DFT results

- AcAl3(BO3)4 [R32]: r²SCAN valence-band hole effective mass within the ab plane 1.1 m0, c-axis hole mass mh,c 2.7 m0
- Cs6WAs4 [P63mc]: r²SCAN+rVV10 enthalpy of formation -0.57 eV/atom